DFT results

Formula & Symmetry & System & Method & Remark & Result \\
\hline
AlGaPSb & Pmm2, #25 & biaxially strained by +2% in the (010) plane & PBEsol & - & strain energy E$_{s}$ 8.078 meV atom⁻¹; average in-plane normal stress (+ tensile, − compressive) 2.610 GPa \\
Sc$_{2}$YN$_{3}$ & P$\bar{3}$m1, #164 & +2% strain applied along the [0001] axis & PBEsol & - & strain energy E$_{s}$ 5.487 meV atom⁻¹; applied uniaxial stress (σ > 0 for tension) 7.321 GPa \\
Rb4PtPdC4 & P-3m1 & +3% biaxial strain in the (0001) plane, other dimensions held & PBEsol & - & strain energy E$_{s}$ 7.071 meV atom⁻¹; average in-plane normal stress (+ tensile, − compressive) 1.412 GPa \\
Zn$_{3}$Mn & P4/mmm, #123 & +1.6% (001) biaxial strain, out-of-plane dimension fixed & SevenNet-0 (machine-learned potential) & doubtful & strain energy E$_{s}$ 3.223 meV atom⁻¹; average in-plane normal stress (+ tensile, − compressive) 2.180 GPa \\
SiO$_{2}$ & C2, #5 & biaxially strained by +2% in the (001) plane & PBE & doubtful & strain energy E$_{s}$ 4.913 meV atom⁻¹ \\
ordered Sb$_{2}$Te$_{1.5}$Se$_{1.5}$ & Cm, #8 & -2.25% (001) biaxial strain, out-of-plane dimension fixed & PET-OMAD-S (machine-learned potential) & - & strain energy E$_{s}$ 7.581 meV atom⁻¹; average in-plane normal stress (+ tensile, − compressive) -2.063 GPa \\
ordered ZnSe$_{0.5}$Te$_{0.5}$ & P3m1, #156 & biaxially strained by -1% in the (11$\bar{2}$0) plane & Stillinger-Weber (force field) & - & strain energy E$_{s}$ 2.042 meV atom⁻¹; average in-plane normal stress (+ tensile, − compressive) -1.288 GPa \\
SnGeSi$_{2}$O$_{8}$ & P1, #1 & +0.8% strain applied along the [001] axis & PBE & - & strain energy E$_{s}$ 0.249 meV atom⁻¹; applied uniaxial stress (σ > 0 for tension) 0.757 GPa \\
In$_{2}$GaAlN$_{4}$ & Pm & +2% axial strain in the [001] direction & r2SCAN+D3(BJ) & - & strain energy E$_{s}$ 3.283 meV atom⁻¹; applied uniaxial stress (σ > 0 for tension) 4.263 GPa \\
AlTi$_{4}$N$_{3}$ & P6$_{3}$/mmc, #194 & biaxially strained by +3% in the (0001) plane & GFN1-xTB (tight binding) & - & strain energy E$_{s}$ 19.63 meV atom⁻¹; average in-plane normal stress (+ tensile, − compressive) 9.538 GPa \\
Al$_{3}$In$_{3}$P$_{2}$As$_{4}$ & Cm, #8 & +1.6% (010) biaxial strain, out-of-plane dimension fixed & PET-OMat-S (machine-learned potential) & - & strain energy E$_{s}$ 5.699 meV atom⁻¹; average in-plane normal stress (+ tensile, − compressive) 2.177 GPa \\
Mg3ZnO4 & Pm-3m & +2.4% uniaxial strain along [111] & PET-MAD-S 1.6 (machine-learned potential) & - & strain energy E$_{s}$ 5.437 meV atom⁻¹; applied uniaxial stress (σ > 0 for tension) 7.663 GPa \\
ordered InP$_{0.25}$As$_{0.75}$ & Cmm2, #35 & biaxially strained by +3.6% in the (100) plane & LDA & - & strain energy E$_{s}$ 24.21 meV atom⁻¹; average in-plane normal stress (+ tensile, − compressive) 3.938 GPa \\
h-BN & P6$_{3}$/mmc, #194 & +3% axial strain along [1$\bar{1}$00] at fixed cross-section & rev-vdW-DF2 & - & strain energy E$_{s}$ 20.97 meV atom⁻¹; applied uniaxial stress (σ > 0 for tension) 24.47 GPa \\
ordered Ge$_{0.5}$Si$_{2.5}$N$_{4}$ & R$\bar{3}$m, #166 & biaxially strained by +0.75% in the (0001) plane & GFN1-xTB (tight binding) & - & strain energy E$_{s}$ 1.744 meV atom⁻¹; average in-plane normal stress (+ tensile, − compressive) 3.959 GPa \\
Mn2HgCd & Fm-3m & +2.4% uniaxial strain along [111], other dimensions held & PBE & doubtful & strain energy E$_{s}$ 4.494 meV atom⁻¹ \\